Computed values

Calculations on Cr on Hf's site in monoclinic HfO2 (P21/c) (charge +1, spin 1/2, about C1 symmetry, nucleus: O with 1 Cr at 2.08 Å and 3 Hf at 2.17 to 2.44 Å, 2.08 Å from the atom with the most spin) with HSE06 hybrid DFT yield a ¹⁷O principal hyperfine coupling constant (smallest in magnitude) of 2.71 MHz, a ¹⁷O principal hyperfine coupling constant (middle by magnitude) of -6.85 MHz, a principal component of A(¹⁷O) with the largest absolute value of 14.1 MHz and a core contribution to the ¹⁷O Fermi contact term of -2.29 MHz.
Calculations on the gas-phase reaction SnCl3(OSiMe3) → SnCl3 + OSiMe3 with a collision-limit estimate on r2SCAN-D4//PBE0-D3(BJ) (remark: not checked against measurements) yield a log₁₀ of the upper-bound high-pressure-limit rate coefficient in s⁻¹ at 200 °C of -19.4, a log₁₀ of the upper-bound high-pressure-limit rate coefficient in s⁻¹ at 300 °C of -12.6 and a log₁₀ of the upper-bound high-pressure-limit rate coefficient in s⁻¹ at 400 °C of -7.8.
Calculations on an O atom (bonded to 2 In and 1 Ga; 3.05 Å from the defect) at interstitial H (charge -1; as H on metal; nearest metals Ga at 1.7 Å, In at 1.9 Å, Zn at 2.7 Å, In at 3.1 Å and Zn at 3.2 Å) in amorphous In-Ga-Zn oxide (In:Ga:Zn = 1:1:2) with r2SCAN meta-GGA (remark: such values missed their lab check; a learned potential made the glass; usually not the lowest form at this charge) yield a NQCC C_Q for ¹⁷O of 4.07 MHz and a η_Q of 0.55.
Calculations on a surface Rh atom (bonded to H and 9 Rh, and to 2 B of the adsorbate; 0.1 Å above the adsorbate-free surface's top heavy atom) beside reacted B2H6 (split into B2H5 (on Rh) and H (on Rh)) on bare Rh(111) slab (1.01 nm⁻² coverage) with RPBE ΔSCF on r2SCAN+rVV10 geometries (remark: its lab check passed, but had no case like this; other products may be lower) yield a Rh 3d5/2 core-level binding energy relative to E_F (calibrated against one experimental peak) of 307.35 eV and a Rh 3d5/2 binding energy shift relative to the substrate peak of 0.13 eV.